* InGaZnO₄ with an amorphous structure, Zn atom (neighbours O at 1.89, 1.91, 1.91 and 2.47 Å; nearest metal Ga at 2.92 Å; 4.52 Å from the defect) at an O vacancy holding one H (charge 0; as H on metal; the missing O was bonded to 3 In and 1 Zn; nearest metals Zn at 1.8 Å, In at 2.2 Å, In at 2.4 Å, In at 2.6 Å and Zn at 3.0 Å): r2SCAN (remark: a learned potential made the glass; it may ionize in a larger cell; this form is never the stable one in HSE06) s-orbital spin population in the atom's PAW sphere 0.003 electrons, atomic p spin population (PAW sphere) 0.009 electrons, on-site d spin population (PAW sphere) 0.010 electrons
* amorphous indium gallium oxide with an atomic In:Ga ratio of 1:2, In atom (neighbours O at 2.19, 2.21, 2.22, 2.24, 2.26 and 2.45 Å; nearest metal Ga at 3.10 Å; 7.64 Å from the defect) at an O vacancy holding one H (charge 0; as H on metal; the missing O was bonded to 4 In; nearest metals In at 2.0 Å, In at 2.3 Å, In at 2.4 Å, Ga at 3.4 Å and Ga at 3.6 Å): HSE06 on r2SCAN geometries (remark: a learned potential made the glass; it may ionize in a larger cell; this form is never the stable one in HSE06) s-orbital spin population in the atom's PAW sphere 0.008 electrons, atomic p spin population (PAW sphere) 0.001 electrons, on-site d spin population (PAW sphere) 0.000 electrons